First-principles data

## elementary step CH3C(O)2CHC(CH3)O* + * → CH3C(O)2CHC(CH2)O* + H* on Mo(111)
harmonic transition-state theory on r²SCAN+rVV10//rev-vdW-DF2 results
remark: the same calculation in rev-vdW-DF2 missed its lab check on barriers
decadic logarithm of the forward rate coefficient in s⁻¹ at 200 °C: 11.6
decadic logarithm of the forward rate coefficient in s⁻¹ at 300 °C: 11.8
decadic logarithm of the forward rate coefficient in s⁻¹ at 400 °C: 11.9
300 °C reverse rate constant per site at unit coverages, log10(k/s⁻¹): 7.4

## CHCHCH(O)CHCCC* + O* → CCHCH(O)CHCCC* + OH* step on the (10-11) surface of Ru
harmonic transition-state theory on rev-vdW-DF2 results
remark: this method missed its lab check on barriers; a much lower path may exist
base-10 logarithm of the per-site forward rate constant in s⁻¹ at 200 °C and unit coverages: -3.6
base-10 logarithm of the per-site forward rate constant in s⁻¹ at 300 °C and unit coverages: -0.6
base-10 logarithm of the per-site forward rate constant in s⁻¹ at 400 °C and unit coverages: 1.5
300 °C reverse rate constant per site at unit coverages, log10(k/s⁻¹): -2.1